Calculations on Cu1 Ni1 Te1 [F-43m] with BEEF-vdW yield a D(E) averaged from about 0.4 eV below to about 0.4 eV above EF of 0.526 states/eV per atom. Calculations on the Ga_Zn defect in Sr4 Zn1 [Pm-3m] (1 of 8 replaced) with PET-MAD-S 1.6 (machine-learned potential) yield a substitutional energy of -0.44 eV. With optB88-vdW, we obtain for a neutral In vacancy (site 3 of 3) in In3Ga3As4Sb2 [Pm] (24-atom cell, from the pure elements) (remark: doubtful: it includes the strain energy of another functional's geometry) a ΔEf of 1.39 eV. Calculations on the (001) surface of Po1 Y1 [Fm-3m] (thickness t = 12.5 Å) with r2SCAN+rVV10 yield a surface energy γ of 0.21 J/m2. Calculations on a neutral Mn-on-Nb antisite in Nb6MnRh [Pm-3] (32-atom cell) with GGA-PBEsol (remark: doubtful) yield a D(E) averaged from about 0.4 eV below to about 0.4 eV above EF of 0.942 states/eV per atom, a spin polarization near the Fermi level of 0.90 %, a net spin magnetization integrated over the cell of 1.609 μ_B and a max. atomic spin moment ms of 1.772 μ_B. Calculations on the neutral V_Hf defect in ordered Hf0.5Ti0.5Se1.5Te0.5 [Pm] (24 atoms per supercell) with r²SCAN (remark: doubtful: the cell, or its vacuum, may be too small for this result) yield a D(E) averaged from about 0.4 eV below to about 0.4 eV above EF of 0.315 states/eV per atom. Calculations on the (110) surface of Al1 Pd1 Ti1 Zn1 [F-43m] (thickness t = 10.9 Å) with optB86b-vdW yield a calculated Eg of 0.00 eV. With r²SCAN, we obtain for a neutral In vacancy (next to 2 As and 2 Sb) in In4PAs2Sb [P1] (32-atom cell, from the pure elements) a ΔEf of 2.68 eV. Calculations on the (11-20) surface of Li3NdBi2 [P-3m1] (4.7 Å film) with GGA-PBEsol (remark: doubtful: differences from other cells or methods may come from unequal k-meshes, smearings or other settings) yield a max. atomic spin moment ms of 3.291 μ_B. Calculations on Mn2Fe4Pt3Ni3 [P4mm] with MACE-MPA-0 (machine-learned potential) yield a formation energy of -0.13 eV/atom. Calculations on the (110) surface of L21 TiCu2Al (thickness t = 8.4 Å) with EAM (force field) yield a surface energy γ of 1.38 J/m2. With PBEsol+DMFT, we obtain for Ti1 Zn1 Zr4 [Cmmm] a largest lasting magnetic moment of any d shell in the paramagnetic regime of 0.458 μ_B, a largest unscreened (instantaneous) d-shell local moment of 1.726 μ_B and a quasiparticle mass enhancement 1/Z of 1.114. With HSE, we obtain for the neutral V_Hf defect in Hf1 N2 Sc1 [R-3m] (28-atom cell, chemical potentials of the pure elements) (remark: doubtful: it includes the strain energy of another functional's geometry) a ΔEf of 3.09 eV. With HSE, we obtain for a (100) film of Al2 Ga1 V5 (thickness ≈ 9 Å, indexed as {110} in the underlying tetragonal cell, Zn substituted for the outermost Al) a calculated Eg of 0.00 eV. Calculations on Cs2 F4 V1 [I4/mmm] with r2SCAN+D3(BJ)-ATM (remark: not the ground state) yield an atomic volume of 18.9 Å^3/atom. With r²SCAN, we obtain for Sr2AlGeAs [P-1] a lattice parameter a of 4.283 Å, a lattice constant b of 7.671 Å and a unit cell dimension c of 9.499 Å.